LiZn$_3$ (Imm2) by DFT-r2SCAN -> cell volume per atom 14 Å^3/atom
Li$_2$PtP (P3m1) by DFT-r2SCAN -> cell volume per atom 15 Å^3/atom
AcAsS (P4mm) by r2SCAN+D4 -> cell volume per atom 26 Å^3/atom
RhAs$_2$ (P2$_1$/c) by DFT-r2SCAN -> cell volume per atom 17 Å^3/atom
CaLaNSe (R3m) by DFT-r2SCAN -> cell volume per atom 22 Å^3/atom
SbSeBr (F-43m) by r2SCAN+rVV10 -> cell volume per atom 31 Å^3/atom
Mg$_6$SbPN$_2$ (P4/mmm) by DFT-HSE06 -> cell volume per atom 15 Å^3/atom
Tc$_2$Os (P6$_3$/mmc) by DFT-r2SCAN -> cell volume per atom 14 Å^3/atom
CaSiH (Cmcm) by DFT-r2SCAN -> cell volume per atom 17 Å^3/atom
LiAlF$_4$ (I-4m2) by DFT-r2SCAN -> cell volume per atom 11 Å^3/atom
LaOs$_2$Si$_2$ (I4/mmm) by DFT-r2SCAN -> cell volume per atom 18 Å^3/atom
K2Zn2O3 (P21/c) by r2SCAN+rVV10 -> cell volume per atom 15 Å^3/atom